First-principles data

Crystal, Symmetry, System, Functional, Remark, Result
CsTmS2, No. 194, -, HSE, -, electronic permittivity 4.54; refractive index 2.13; birefringence 0.088; reflectance below the gap 0.131; electronic polarisability 14.3 Å³ per formula unit
NiU3O10, No. 2, -, r2SCAN+U, -, rms displacement along one axis at 298 K (Ni) 0.072 Å; rms displacement along one axis at 298 K (U) 0.062 Å; rms displacement along one axis at 298 K (O) 0.100 Å
BaAsF5, No. 2, -, r²SCAN, -, "rms displacement at 298 K (Ba, a) 0.105 Å; rms displacement at 298 K (Ba, b) 0.118 Å; rms displacement at 298 K (Ba, c) 0.119 Å; rms displacement at 298 K (As, a) 0.109 Å; rms displacement at 298 K (As, b) 0.121 Å; rms displacement at 298 K (As, c) 0.117 Å"
Cu2ZnSnTeSe3, No. 8, conduction electrons, r2SCAN with spin–orbit coupling, "The undoped crystal's own electrons and holes change the coefficient by 10 μV/K or more up to 10¹⁹ per cm³ at 300 K, up to 10¹⁹ at 600 K and up to 10²⁰ at 900 K, and the second set's often at heavier doping and lower temperature too. Those values hang on the overlap, and on giving electrons and holes the same relaxation time. r2SCAN can close a real gap. HSE06 gives these bands a gap of 0.48 eV", highest power factor over relaxation time (300 K) 3.1 ×10¹⁰ W/(m K² s); highest power factor over relaxation time (600 K) 11 ×10¹⁰ W/(m K² s); highest power factor over relaxation time (900 K) 20 ×10¹⁰ W/(m K² s)
ramanite-(Rb) (RbB5O6(OH)4·2H2O), -, -, r2SCAN and r2SCAN+rVV10, -, refractive indices for light polarised (along a) 1.503; refractive indices for light polarised (along b) 1.446; refractive indices for light polarised (along c) 1.444
AgIn4SbSe8, R3m, at 300 K, r2SCAN+rVV10, -, frequency below which heat is carried in 100 nm grains (50%) 27 cm-1; frequency below which heat is carried in 100 nm grains (90%) 91 cm-1
Sr3Bi2, No. 148, hole transport, r2SCAN with spin–orbit coupling, "The undoped crystal's own electrons and holes change the coefficient by 10 μV/K or more up to 10¹⁸ per cm³ at 300 K, up to 10¹⁹ at 600 K and up to 10¹⁹ at 900 K, and the second set's often at heavier doping and lower temperature too. Those values hang on the gap, and on giving electrons and holes the same relaxation time. r2SCAN usually makes a gap too narrow. HSE06 gives these bands a gap of 0.25 eV", Seebeck coefficient at 900 K (doping 1e+18 per cm³) 104 μV/K; Seebeck coefficient at 900 K (doping 1e+19 per cm³) 136 μV/K; Seebeck coefficient at 900 K (doping 1e+20 per cm³) 125 μV/K; Seebeck coefficient at 900 K (doping 1e+21 per cm³) 15 μV/K
Ba2InO3Br, No. 129, hole transport, HSE06 with spin–orbit coupling, -, highest power factor over relaxation time (300 K) 7.3 ×10¹⁰ W/(m K² s); highest power factor over relaxation time (600 K) 14 ×10¹⁰ W/(m K² s); highest power factor over relaxation time (900 K) 20 ×10¹⁰ W/(m K² s)
Ag2Si2O5, No. 60, -, r²SCAN, -, nearest neighbours (Si–O) 1.60 Å; nearest neighbours (Ag–O) 2.28 Å
titanite-type CaAlSiO4F, -, conduction electrons, r2SCAN with spin–orbit coupling, -, Seebeck coefficient at 300 K (doping 1e+18 per cm³) -404 μV/K; Seebeck coefficient at 300 K (doping 1e+19 per cm³) -213 μV/K; Seebeck coefficient at 300 K (doping 1e+20 per cm³) -69 μV/K
post-perovskite MgGeO3, Cmcm, holes, r2SCAN with spin–orbit coupling, -, Seebeck coefficient at 600 K (doping 1e+18 per cm³) 831 μV/K; Seebeck coefficient at 600 K (doping 1e+19 per cm³) 633 μV/K; Seebeck coefficient at 600 K (doping 1e+20 per cm³) 436 μV/K; Seebeck coefficient at 600 K (doping 1e+21 per cm³) 249 μV/K
Y2HfS5, No. 62, -, r²SCAN, -, electronic permittivity 7.92; ionic permittivity 9.91; refractive index 2.81; birefringence 0.046; reflectance below the gap 0.226; electronic polarisability 27.0 Å³ per formula unit
BaMo2O4(PO4)2, No. 14, at T = 600 K, r²SCAN, -, median free path (heat carriers) 5.0 nm; median speed (heat carriers) 2.2 km/s; median lifetime (heat carriers) 2.4 ps
full-Heusler Ba2AuSb, -, hole transport, r2SCAN with spin–orbit coupling, "The undoped crystal's own electrons and holes change the coefficient by 10 μV/K or more up to 10¹⁹ per cm³ at 900 K, and the second set's often at heavier doping and lower temperature too. Those values hang on the gap, and on giving electrons and holes the same relaxation time. r2SCAN usually makes a gap too narrow. HSE06 gives these bands a gap of 0.90 eV", Seebeck coefficient at 900 K (doping 1e+18 per cm³) 199 μV/K; Seebeck coefficient at 900 K (doping 1e+19 per cm³) 484 μV/K; Seebeck coefficient at 900 K (doping 1e+20 per cm³) 310 μV/K; Seebeck coefficient at 900 K (doping 1e+21 per cm³) 136 μV/K
Ba2TiOF6, No. 9, -, r²SCAN, -, highest phonon frequency 916 cm-1; highest longitudinal phonon frequency at gamma 912 cm-1; mean phonon frequency 252 cm-1; Debye temperature of the mean phonon frequency 484 K; widest phonon gap 55 cm-1; zero point energy 46.9 meV/atom
BaCrF5, No. 19, -, r2SCAN+U and HSE06, -, static permittivity 8